First-principles data

At the r²SCAN level, Cd3 Ir1 O6 [R-3] shows a formation energy of -1.05 eV per atom. At the r²SCAN level, Ir3 Mg1 [Imm2] shows a formation energy of -0.28 eV per atom. At the r2SCAN+rVV10 level, the (100) surface of Zr2Pd [Fd-3m] shows a surface energy of 2.00 J/m². In the lab, Pt (Fm-3m) shows a density of 21.45 g/cm³ (native platinum) and a cohesive energy of 565.7 kJ/mol (heat of sublimation). At the r2SCAN+rVV10 level, face-centered cubic platinum shows a density of 21.43 g/cm³, an energy above competing phases of 1 meV/atom and a cohesive energy of 6.12 eV/atom. According to r²SCAN, La3 Nb1 O7 [Cmcm] has a bulk modulus of 129 GPa. According to r²SCAN, CrSI [Pmmn] has a density of 4.34 g/cm³, an energy above competing phases of 2 meV/atom and a cohesive energy of 3.44 eV/atom. When Dy2O3 (bcc, Ia-3) is measured, the density is 8.15 g/cm³. According to r2SCAN+U, Dy2O3 [Ia-3] (no spin) has a density of 8.33 g/cm³. At the r²SCAN level, an In1 Pd6 Pt1(1 1 2) slab [C2/m] shows a surface energy of 1.46 J/m². At the RPBE level, Sr3Zn2Bi4 [C2/m] (remark: +0.29 eV on another face) shows an adsorption energy of H by RPBE of -0.15 eV. At the r2SCAN+rVV10, against HSE06's band edges level, an interstitial P atom (P(i)) in Ge1 In1 Se3 [P-31m] shows a defect's donor level, below the conduction-band bottom of 0.21 eV, a defect's acceptor level, above the valence-band top of 1.19 eV and a defect's deepest level, from the nearer band edge of 0.46 eV. At the the study of a defect in DD-RSH-CAM (on r2SCAN+rVV10's structures) level, an O vacancy defect (Va(O)) in gurimite (barium orthovanadate) shows a defect's deepest level by DD-RSH-CAM, from the nearer band edge of 3.40 eV and an anion vacancy's donor level below the conduction-band bottom, by DD-RSH-CAM of 2.43 eV. According to r2SCAN+rVV10, Bi1 Si1 Te3 [P-31m] has a shear modulus of 13 GPa and a Young's modulus of 32 GPa. At the r2SCAN+rVV10 level, double perovskite Sr2ScSbO6 [P2_1/c] shows a volume of 12.9 Å³ per atom. At the r²SCAN level, a triple perovskite barium nickel niobate(01-12) slab (remark: may be polar) shows a surface energy of 1.40 J/m². According to LDA, Pt5Be4Cd [P4/mmm] has a density of 15.55 g/cm³, an energy above competing phases of -10 meV/atom and a states at Fermi level of 0.16 per eV per atom. At the GGA-PBEsol level, Lu2NiIn2Sn4 [Cmmm] shows a density of 9.10 g/cm³ and a states at Fermi level of 0.43 per eV per atom.